First-principles data

molybdenite (molybdenum disulfide) (space group P6₃/mmc), S-site O neighboring Mo-site Ti, 2H polytype, at the measured lattice, charge 0, atom: Mo with 1 O at 2.05 Å and 5 S at 2.39 to 2.41 Å, 2.0 Å from the defect; r²SCAN; net Bader charge on Mo in the ground state 1.39 e; defect-induced change in the Bader charge on molybdenum 0.13 e
W(110), with half a layer of O in threefold hollows (2×1), Mo atom (in ClMoO2; bonded to 2 O and Cl, and to 2 W of the surface) of reacted MoO2Cl2 (split into ClMoO2 (on W) and Cl (on W)), coverage 0.88 per nm²; r2SCAN on r2SCAN+rVV10 geometries (remark: other products may be lower); Mo Bader charge (ground state) 1.60 e; Mo Bader charge (core-hole state, incl. hole charge) 1.22 e; core-hole-induced increase in the adsorbate's Bader electron count (overestimates CT) 1.18
an extra Mo atom in amorphous GeS2, charge +4, mean over cells' lowest sites; r²SCAN (remark: a learned potential made the glass; the guest binds to a flaw of the glass in some cells); net Bader charge of Mo 1.54 e; total spin moment M_tot 0.0 μB
Ni₂Si (dinickel silicide) (space group Pnma), Ni-site Mo, energetically preferred site among the inequivalent ones; r²SCAN; Mo Bader charge 0.43 e; μ(Mo) 0 μB; trace of the relaxation volume tensor 7.6 Å^3; shortest molybdenum-silicon distance 2.43 Å; shortest molybdenum-nickel distance 2.63 Å
clean Mo(110), surface Mo atom (bonded to H and 10 Mo; level with the adsorbate-free surface's top heavy atom; one of 2 alike) beside the adsorbed product of the step B2H6 → H* + B2H5* (B2H6 dissociates at its B-H bond), adsorbed at a surface density of 0.89 × 10¹⁴ per cm²; r2SCAN on r2SCAN+rVV10 geometries (remark: the product may have lower forms); Mo Bader charge (ground state) 0.08 e; Mo Bader charge (core-hole state, incl. hole charge) -0.35 e
Mo adatom on a free-standing 1H-MoTe₂ monolayer containing a single top-layer Te vacancy, adsorption geometry, approach from the underside; r2SCAN+rVV10; net Bader charge of Mo 0.37 e; Hirshfeld spin moment of Mo 0.00 μB; total spin moment M_tot 0.0 μB; shortest Mo-Mo distance 2.42 Å; distance of closest approach between Mo and Te atoms 2.76 Å
HfC (space group Fm-3m), Mo migration by the interstitial mechanism; r²SCAN; Bader charge of Mo in the lowest-energy configuration 0.94 e; μ(Mo) in the lowest-energy state 0 μB; relaxation volume Ω_rel of the lowest-energy state 27.8 Å^3; shortest Mo-C distance in the lowest-energy state 1.98 Å; shortest Mo-Hf distance in the lowest-energy state 2.47 Å